DFT results

When Na4MnF7 [I-4m2] is calculated with DFT-r2SCAN, the calculated k-mesh bandgap (can be wider than the actual bandgap, values under 0.1 eV given as 0) is 1.08 eV. We ran DFT-r2SCAN on RbLiMnO3 [Cmcm] and found that its calculated k-mesh bandgap (can be wider than the actual bandgap, values under 0.1 eV given as 0) is 1.11 eV. We ran DFT-r2SCAN on Sr2BiNiO5 [Ima2] and found that its calculated k-mesh bandgap (can be wider than the actual bandgap, values under 0.1 eV given as 0) is 0.00 eV. When K3MnCu2F9 [P4/mmm] is calculated with PBE+U, the calculated k-mesh bandgap (can be wider than the actual bandgap, values under 0.1 eV given as 0) is 0.00 eV. When CaFeReO6 [Pc] is calculated with PBE+U, the calculated k-mesh bandgap (can be wider than the actual bandgap, values under 0.1 eV given as 0) is 1.25 eV. When GdRh2Cu2Ga8 [Fmmm] is calculated with PBE+U, the calculated k-mesh bandgap (can be wider than the actual bandgap, values under 0.1 eV given as 0) is 0.00 eV. We ran DFT-r2SCAN on Rb4MnNi2O6 [C2/m] and found that its calculated k-mesh bandgap (can be wider than the actual bandgap, values under 0.1 eV given as 0) is 0.15 eV. We ran DFT-r2SCAN on Sr4TiV3O12 [C2/m] and found that its calculated k-mesh bandgap (can be wider than the actual bandgap, values under 0.1 eV given as 0) is 0.00 eV. We ran DFT-r2SCAN on CsCoMnF6 [Imma] and found that its calculated k-mesh bandgap (can be wider than the actual bandgap, values under 0.1 eV given as 0) is 0.19 eV. When Li2Mn3GaO8 [P2/c] is calculated with DFT-r2SCAN, the calculated k-mesh bandgap (can be wider than the actual bandgap, values under 0.1 eV given as 0) is 0.44 eV. When Sr6FeNi3O12 [R32] is calculated with DFT-r2SCAN, the calculated k-mesh bandgap (can be wider than the actual bandgap, values under 0.1 eV given as 0) is 0.00 eV. When Ca2FeNbO6 [P21/m] is calculated with PBE+U, the calculated k-mesh bandgap (can be wider than the actual bandgap, values under 0.1 eV given as 0) is 2.09 eV.